DFT results

rVV10 run on monoclinic As1 P5 Te6 (space group Cm, no. 8) finished: AsTe–PTe mixing energy (P-3m1 endmembers as reference) = 0.149 meV atom⁻¹